Calculated properties

crystal & system & functional & remark & ΔE$_{ads}$ for the molecularly adsorbed state (negative = stable) [eV] \\
\hline
bare tungsten(110) & WOCl4 adsorbed on a full inhibitor layer of butanethiol (bound by BuSH → C4H9* + S* + ½ H2; 2.7 per nm²), 1.48 nm² periodic slab model & r²SCAN+rVV10 & not checked against measurements; the adsorbed precursor is ionized, so this holds only at about one per cell & -1.62 \\
amorphous Al$_{2}$O$_{3}$ with 7.2 OH per 100 Å² of surface & MoF6 adsorbed on a full inhibitor layer of ethanol (bound by EtOH + OH* → C2H5O* + H2O; 5.4 per nm²), 1.11 nm² periodic slab model & rev-vdW-DF2//r²SCAN+rVV10 & not checked against measurements; one patch of a glass that a learned potential made; the adsorbed precursor has a lower state, perhaps behind a barrier; the slab has a lower form & -0.33 \\
methylated amorphous SiO2 (a model of SiOCH), with 2.8 Si-CH3 and 1.4 OH per nm² & bis(ethylcyclopentadienyl)ruthenium adsorbed on a full inhibitor layer of benzoic acid (bound by PhCOOH + OH* → C7H5O2* + H2O; 0.7 per nm²), 1.45 nm² cell & r²SCAN+rVV10 & not checked against measurements; one patch of a glass that a learned potential made; the slab may have a lower form & -0.80 \\
TiN(111) + 1 ML O (next-layer N sites) + 1/3 ML H (on O) & bis(dimethylamino)dimethylsilane adsorbed, 0.93 nm² periodic slab model & optB88-vdW//r²SCAN+rVV10 & not checked against measurements & -1.32 \\
bare ruthenium(0001) & bis(cyclopentadienyl)ruthenium adsorbed on a full inhibitor layer of ethanol (bound by EtOH → C2H5O* + ½ H2; 5.7 per nm²), less one molecule per cell,, 1.57 nm² periodic slab model & rev-vdW-DF2//r²SCAN+rVV10 & not checked against measurements & -0.54 \\
native oxide of molybdenum, modeled as amorphous MoO$_{3}$ with 4.1 OH per nm² & (benzene)(1,3-cyclohexadiene)ruthenium adsorbed, 1.46 nm² periodic slab model & HSE06-D3(BJ)//r²SCAN+rVV10 & not checked against measurements; one patch of a glass that a learned potential made & -1.64 \\
w-CoO(0001) with a bridging OH density of 5.7 × 10¹⁴ cm⁻² (Co native oxide model) & H2 adsorbed on a full inhibitor layer of acetylacetone (enol) (bound by Hacac + OH* → C5H7O2* + H2O; 2.8 per nm²), 1.40 nm² periodic slab model & HSE06-D3(BJ)//r²SCAN+rVV10 & r2SCAN+rVV10 missed its lab check on layers' densities and losses & -0.10 \\
bare copper(111) & (cyclopentadienyl)tris(dimethylamido)hafnium adsorbed on a full inhibitor layer of pyrrole (bound by pyrrole → C4H4N* + ½ H2; 4.0 per nm²), less one molecule per cell,, 1.48 nm² periodic slab model & r²SCAN+rVV10 & not checked against measurements & -1.17 \\